DFT results

Sn3HfZn4O12 (P-1) / r2SCAN / conduction-band effective mass 0.25 m_0
LiNbO3-type zinc metatitanate (R3c) / r2SCAN / crystal density 5.221 g/cm³ / average nearest-neighbor distance 1.889 Å / lattice parameter a 5.083 Å / c-axis lattice parameter 13.75 Å / mean distance d_avg of the 6 nearest atoms from the Ti site 1.990 Å; vs expt.: a = 5.095, c = 13.718 Å (LiNbO3 type); ZnTiO3 (R-3): density 5.12 g/cm³ (298 K)
CdTlNaTe2 (C2/m) / rev-vdW-DF2 (remark: doubtful: it includes the strain energy of another functional's geometry) / E_form -0.51 eV/atom
tantalum arsenide (P-62m) / HSE06 / V/N 19.7 Å3/atom
SnAgBr3 (P1), on the lattice of AgSnCl3 / HSE06 / theoretical lowest direct bandgap 3.202 eV
Sr2RhZn (Amm2) / r2SCAN / EPC constant λ 0.230 / electron mean free path at 300 K 9.923 nm
In5N4Sb (R3m) / PBEsol / V/N 18.3 Å3/atom
Ta2BP (P6_3/mmc) / PET-OMAD-S (machine-learned potential) / V/N 13.8 Å3/atom
VTlK2Se4 (I-42m), at 0.5 GPa / HSE06 / theoretical band gap 2.18 eV
Ge13C (I-4m2), -2% biaxial strain in the (001) plane / PET-OMAD-S (machine-learned potential) / V/N 20.5 Å3/atom
copper selenophosphate (P-43m), +1% biaxial strain in the (001) plane / MGGAC / N(E) within ~0.2 eV of E_F 0.275 states/eV per atom
GaIn2Zr (P4/mmm) / BEEF-vdW (remark: doubtful: it includes the strain energy of another functional's geometry) / E_form -0.21 eV/atom